DFT results

Crystal, Space group, Case, Functional, Remark, Result, measured
ordered Ge0.875Si0.125, P3m1, (0001) plane strained biaxially by +1%, r2SCAN, -, calculated smallest direct gap 0.207 eV, -
TaW2ReSe8, Pmm2, +0.8% uniaxial strain along [001], PBE, doubtful, largest spin moment on one atom 0.000 μB, -
Al2FO4V, P3_2, -, r2SCAN, -, net moment 0.25 μB/atom, -
HfS6TaV, P3m1, "ε_[1-100] = +1%, uniaxial", PBE+D3(BJ), -, lattice constant c 16.92 Å; density 5.880 g/cm³; mean distance to the nearest neighbour 2.453 Å; shortest distance from V to its first shell of neighbours 2.385 Å; longest distance from V to its first shell of neighbours 2.399 Å; mean transverse strain -0.178 %, -
PdRh3, Pm-3m, -, PBEsol, doubtful, mean Fermi velocity 3.141 10⁵ m/s, -
FeTaO4, F222, -, PBE+U, -, largest spin moment on one atom 4.160 μB, "FeTaO4 (P42/mnm): ordered moment = 2.96 μB (for Fe, 77 K)"
O4VZr, Pmc2_1, ferromagnetic, r2SCAN, -, net moment 0.17 μB/atom, -
ordered CuGa0.5Al0.5O2, C2/m, -, PBE+U, -, volume 10.9 Å³/atom, -